HSE06 with spin–orbit coupling run on In0.75Al0.25As0.9375Sb0.0625/indium arsenide interface, pseudomorphic on InAs(110) finished: E_c(InAs) - E_c(In0.75Al0.25As0.9375Sb0.0625) = -0.257 eV, E_v(In0.75Al0.25As0.9375Sb0.0625) - E_v(InAs) = -0.007 eV, theoretical bandgap of In0.75Al0.25As0.9375Sb0.0625 = 0.564 eV, theoretical bandgap of InAs = 0.300 eV
HSE06 with spin–orbit coupling run on Si1−xGex (x = 0.96875)/Al0.1875Ga0.8125As0.5P0.375Sb0.125 interface, pseudomorphic on GaAs(110) (remark: this method failed a lab check: barrier for electrons) finished: E_c(Al0.1875Ga0.8125As0.5P0.375Sb0.125) - E_c(Si0.03125Ge0.96875) = 0.291 eV
a dielectric-dependent hybrid with spin–orbit coupling run on barium zirconate/Sr0.5Pb0.5Zr0.25Hf0.75O3 interface, pseudomorphic on Sr0.5Pb0.5Zr0.25Hf0.75O3(001) (remark: this method failed a lab check: barrier for electrons) finished: E_c(Sr0.5Pb0.5Zr0.25Hf0.75O3) - E_c(BaZrO3) = 0.150 eV
a dielectric-dependent hybrid with spin–orbit coupling run on KTaxSb1−xO3 (x = 0.25)/LaAlxSc1−xO3 (x = 0.25) interface, pseudomorphic on LaAl0.25Sc0.75O3(001) (remark: this method failed a lab check: barrier for electrons) finished: E_c(LaAl0.25Sc0.75O3) - E_c(KTa0.25Sb0.75O3) = 3.965 eV
HSE06 with spin–orbit coupling run on In0.25Al0.5625Ga0.1875As/In0.3125Ga0.6875As0.6875Sb0.3125 interface, pseudomorphic on InP(001) finished: E_c(In0.3125Ga0.6875As0.6875Sb0.3125) - E_c(In0.25Al0.5625Ga0.1875As) = -0.416 eV, E_v(In0.25Al0.5625Ga0.1875As) - E_v(In0.3125Ga0.6875As0.6875Sb0.3125) = -0.592 eV, theoretical bandgap of In0.25Al0.5625Ga0.1875As = 1.487 eV, theoretical bandgap of In0.3125Ga0.6875As0.6875Sb0.3125 = 0.478 eV
a dielectric-dependent hybrid with spin–orbit coupling run on β-Al0.5In0.25Ga1.25O3/β-AlxIn1−xGaO3 (x = 0.75) interface, pseudomorphic on β-Ga2O3(001) finished: E_c(β-Al0.75In0.25GaO3) - E_c(β-Al0.5In0.25Ga1.25O3) = 0.223 eV, theoretical bandgap of β-Al0.5In0.25Ga1.25O3 = 5.159 eV, theoretical bandgap of β-Al0.75In0.25GaO3 = 5.496 eV
a dielectric-dependent hybrid with spin–orbit coupling run on Ba0.5Sr0.5TiO3/SrHfO3 on LaAl0.25In0.75O3(001) (remark: this method failed a lab check: barrier for electrons) finished: E_c(SrHfO3) - E_c(Ba0.5Sr0.5TiO3) = 2.303 eV
a dielectric-dependent hybrid with spin–orbit coupling run on β-Al0.25In0.25Ga1.5O3/β-(InxGa1−x)2O3 (x = 0.125) interface, pseudomorphic on β-Ga2O3(010) finished: E_c(β-In0.25Ga1.75O3) - E_c(β-Al0.25In0.25Ga1.5O3) = -0.217 eV, theoretical bandgap of β-Al0.25In0.25Ga1.5O3 = 5.016 eV, theoretical bandgap of β-In0.25Ga1.75O3 = 4.846 eV
HSE06 with spin–orbit coupling run on In0.375Ga0.625As0.5Sb0.5/In0.375Ga0.625Sb on GaSb(110) finished: E_c(In0.375Ga0.625Sb) - E_c(In0.375Ga0.625As0.5Sb0.5) = 0.547 eV, theoretical bandgap of In0.375Ga0.625As0.5Sb0.5 = 0.194 eV
HSE06 with spin–orbit coupling run on GaAs1−xSbx (x = 0.875)/gallium antimonide interface, pseudomorphic on GaSb(001) finished: E_c(GaSb) - E_c(GaAs0.125Sb0.875) = 0.162 eV, E_v(GaAs0.125Sb0.875) - E_v(GaSb) = -0.011 eV, theoretical bandgap of GaAs0.125Sb0.875 = 0.438 eV, theoretical bandgap of GaSb = 0.589 eV
HSE06 with spin–orbit coupling run on AlAs1−xSbx (x = 0.8125)/GaAs1−xSbx (x = 0.6875) interface, pseudomorphic on InAs(001) finished: E_c(GaAs0.3125Sb0.6875) - E_c(AlAs0.1875Sb0.8125) = -0.650 eV, E_v(AlAs0.1875Sb0.8125) - E_v(GaAs0.3125Sb0.6875) = -0.469 eV, theoretical bandgap of AlAs0.1875Sb0.8125 = 1.472 eV, theoretical bandgap of GaAs0.3125Sb0.6875 = 0.353 eV
HSE06 with spin–orbit coupling run on HgxMg1−xS (x = 0.5625)/MgS1−xSex (x = 0.0625) interface, pseudomorphic on Zn0.3125Cd0.6875S(001) finished: E_c(MgS0.9375Se0.0625) - E_c(Hg0.5625Mg0.4375S) = 1.654 eV, E_v(Hg0.5625Mg0.4375S) - E_v(MgS0.9375Se0.0625) = 0.879 eV, theoretical bandgap of Hg0.5625Mg0.4375S = 1.777 eV, theoretical bandgap of MgS0.9375Se0.0625 = 4.311 eV
HSE06 with spin–orbit coupling run on In0.75Ga0.25As0.625Sb0.375/gallium antimonide interface, pseudomorphic on GaSb(001) finished: E_c(GaSb) - E_c(In0.75Ga0.25As0.625Sb0.375) = 0.722 eV, E_v(In0.75Ga0.25As0.625Sb0.375) - E_v(GaSb) = -0.238 eV, theoretical bandgap of In0.75Ga0.25As0.625Sb0.375 = 0.105 eV, theoretical bandgap of GaSb = 0.589 eV
a dielectric-dependent hybrid with spin–orbit coupling run on β-AlInxGa1−xO3 (x = 0.5)/β-(AlxGa1−x)2O3 (x = 0.25) interface, pseudomorphic on β-Ga2O3(−201) finished: E_c(β-Al0.5Ga1.5O3) - E_c(β-AlIn0.5Ga0.5O3) = 0.044 eV, theoretical bandgap of β-AlIn0.5Ga0.5O3 = 5.128 eV, theoretical bandgap of β-Al0.5Ga1.5O3 = 5.409 eV
HSE06 with spin–orbit coupling run on AlxGa1−xN (x = 0.9375)/AlxGa1−xN (x = 0.8125) interface, pseudomorphic on GaN(0001) finished: E_c(Al0.8125Ga0.1875N) - E_c(Al0.9375Ga0.0625N) = -0.234 eV, theoretical bandgap of Al0.9375Ga0.0625N = 4.930 eV, theoretical bandgap of Al0.8125Ga0.1875N = 4.669 eV
HSE06 with spin–orbit coupling run on Cd0.4375Mg0.5625S/MgS0.25Se0.75 on MgS0.25Se0.75(001) finished: E_c(MgS0.25Se0.75) - E_c(Cd0.4375Mg0.5625S) = 0.577 eV, E_v(Cd0.4375Mg0.5625S) - E_v(MgS0.25Se0.75) = -0.097 eV, theoretical bandgap of Cd0.4375Mg0.5625S = 3.160 eV, theoretical bandgap of MgS0.25Se0.75 = 3.640 eV
HSE06 with spin–orbit coupling run on GaAs1−xSbx (x = 0.3125)/Al0.4375Ga0.5625As0.8125Sb0.1875 interface, pseudomorphic on In0.375Ga0.625As(001) finished: E_c(Al0.4375Ga0.5625As0.8125Sb0.1875) - E_c(GaAs0.6875Sb0.3125) = 0.325 eV, E_v(GaAs0.6875Sb0.3125) - E_v(Al0.4375Ga0.5625As0.8125Sb0.1875) = 0.320 eV, theoretical bandgap of GaAs0.6875Sb0.3125 = 0.778 eV, theoretical bandgap of Al0.4375Ga0.5625As0.8125Sb0.1875 = 1.422 eV
HSE06 with spin–orbit coupling run on HgxMg1−xTe (x = 0.125)/cadmium telluride interface, pseudomorphic on CdTe(001) finished: E_c(CdTe) - E_c(Hg0.125Mg0.875Te) = -0.728 eV, E_v(Hg0.125Mg0.875Te) - E_v(CdTe) = -0.462 eV, theoretical bandgap of Hg0.125Mg0.875Te = 2.456 eV, theoretical bandgap of CdTe = 1.266 eV
a dielectric-dependent hybrid with spin–orbit coupling run on Y0.5Bi0.5InO3/Ba0.5Sr0.5TiO3 on Ba0.5Sr0.5TiO3(001) (remark: this method failed a lab check: barrier for electrons) finished: E_c(Ba0.5Sr0.5TiO3) - E_c(Y0.5Bi0.5InO3) = -1.476 eV
HSE06 with spin–orbit coupling run on Al0.0625Ga0.9375P0.8125Sb0.1875/germanium interface, pseudomorphic on GaAs(110) (remark: this method failed a lab check: barrier for electrons) finished: E_c(Ge) - E_c(Al0.0625Ga0.9375P0.8125Sb0.1875) = -0.235 eV
HSE06 with spin–orbit coupling run on InxAl1−xSb (x = 0.25)/In0.125Al0.3125Ga0.5625Sb interface, pseudomorphic on GaSb(001) finished: E_c(In0.125Al0.3125Ga0.5625Sb) - E_c(In0.25Al0.75Sb) = -0.188 eV, E_v(In0.25Al0.75Sb) - E_v(In0.125Al0.3125Ga0.5625Sb) = -0.159 eV, theoretical bandgap of In0.25Al0.75Sb = 1.262 eV, theoretical bandgap of In0.125Al0.3125Ga0.5625Sb = 0.915 eV
HSE06 with spin–orbit coupling run on In0.5Ga0.5As/In0.8125Ga0.1875P on InP(001) finished: E_c(In0.8125Ga0.1875P) - E_c(In0.5Ga0.5As) = 0.348 eV, E_v(In0.5Ga0.5As) - E_v(In0.8125Ga0.1875P) = 0.368 eV, theoretical bandgap of In0.5Ga0.5As = 0.652 eV, theoretical bandgap of In0.8125Ga0.1875P = 1.368 eV
a dielectric-dependent hybrid with spin–orbit coupling run on La0.5Bi0.5Sc0.5Y0.5O3/bismuth scandate interface, pseudomorphic on La0.5Bi0.5Sc0.5Y0.5O3(001) (remark: this method failed a lab check: barrier for electrons) finished: E_c(BiScO3) - E_c(La0.5Bi0.5Sc0.5Y0.5O3) = -0.521 eV
HSE06 with spin–orbit coupling run on Zn0.125Cd0.875S/Hg0.625Mg0.375S on InP(110) finished: E_c(Hg0.625Mg0.375S) - E_c(Zn0.125Cd0.875S) = -0.417 eV, E_v(Zn0.125Cd0.875S) - E_v(Hg0.625Mg0.375S) = -0.169 eV, theoretical bandgap of Zn0.125Cd0.875S = 2.081 eV, theoretical bandgap of Hg0.625Mg0.375S = 1.495 eV